Simulation summary

- Ti₂HfSi₃C₆ (space group P31m, No. 157), Hf_Ti⁰, 36-atom cell, μi = μi(pure element): PET-OMat-S (machine-learned potential) formation energy 0.3 eV
- Hg₃CdS₄ (space group P4̄3m, No. 215): MACE-MPA-0 (machine-learned potential) atomic volume 27 A^3/atom
- clausthalite (PbSe), (001)-oriented surface, film thickness 6.1 Å: PET-OMat-S (machine-learned potential) surface energy σ 0.1 J m⁻²
- Hg₂SeTe (space group P3m1, No. 156), Zn_Hg (next to 1 Se and 3 Te), substitution level 1/18: PBE0 calculated largest energy gap near the Fermi level 0.927 eV, calculated electronic gap between occupied and empty levels 0.927 eV
- BiSbSe₂Te (space group R3m, No. 160), isolated sheet, 2 layers thick: PBE+D3(BJ) (remark: doubtful) ionisation energy 4.7 eV
- TiHfN₂(110) slab (space group P4/mmm, No. 123), film thickness 8.7 Å: DFT-PBE work function Φ 2.4 eV
- Hf₂Si, (101)-oriented slab, about 10 Å thick, with gallium in place of the outermost silicon: DFT (LDA) ⟨dNN⟩ 2.683 angstrom, thickness between the outermost atoms 8.514 angstrom, substituent–host NN distance in the slab 2.715 angstrom
- α-Ta2C (space group P-3m1), neutral Ta vacancy, under -1.5% of biaxial strain in the (0001) plane, 27-atom cell: DFT-PBE electronic DOS in a window of about ±0.4 eV centered on the Fermi energy 0.378 states/eV per atom